According to HSE06 ΔSCF on r2SCAN+rVV10 geometries, a surface O atom (bonded to Si, and to Zr of the adsorbate; 0.4 Å below the adsorbate-free surface's top heavy atom) beside reacted Zr(NEtMe)4 (turned into C12H34N4Zr (with H2 from the slab, on O)) on amorphous SiO2 with 4.1 OH per nm² (coverage 0.69 per nm²) (remark: its lab check passed, but had no case like this; one small patch, and a learned potential made the glass; the surface is metastable, as it has a lower form; other products may be lower) has an O 1s BE (vs. E$_{vac}$ of the adsorbate-free surface, one-point calibration to experiment) of 536.86 eV and a ΔE$_{B}$(O 1s) relative to the substrate line of -1.31 eV.
According to PBEsol ΔSCF on r2SCAN+rVV10 geometries, a surface O atom (bonded to 2 Hf; accepting an H bond from N; 1.4 Å below the adsorbate-free surface's top heavy atom) beside reacted Zr(NMe2)4 (turned into C8H25N4Zr (with H from the slab, on Hf and O)) on am-HfO$_{2}$ with a surface OH concentration of 6.7 per nm² (areal coverage of 0.84 per square nanometer) (remark: its lab check passed, but had no case like this; one small patch, and a learned potential made the glass; other products may be lower) has an O 1s BE (vs. E$_{vac}$ of the adsorbate-free surface, one-point calibration to experiment) of 534.35 eV and a ΔE$_{B}$(O 1s) relative to the substrate line of -0.16 eV.
At the r2SCAN ΔSCF on r2SCAN+rVV10 geometries level, an O atom (bonded to H and Si, and to Al of the surface) of intact adsorbed SiMe3(OH) on am-Al$_{2}$O$_{3}$ with a surface OH concentration of 7.2 per nm² (areal coverage of 0.90 per square nanometer) (remark: its lab check passed, but had no case like this; one small patch, and a learned potential made the glass; the surface is metastable, as it has a lower form) shows an O 1s BE (vs. E$_{vac}$ of the adsorbate-free surface, one-point calibration to experiment) of 539.08 eV, a ΔE$_{B}$(O 1s) relative to the substrate line of 3.05 eV, an initial-state term of ΔE$_{B}$(O 1s) relative to the substrate line of 2.24 eV and a final-state (screening) contribution to the O 1s binding energy shift from the substrate line of 0.81 eV.